Calculated properties

ZrTa4C5 in Immm was studied in GGA-PBE, where its energy of formation equals -0.7 eV per atom.

the AlCu(100) surface in C2/m (11.3 Å film) was studied in GGA-PBEsol, where its surface energy equals 1.4 J/m².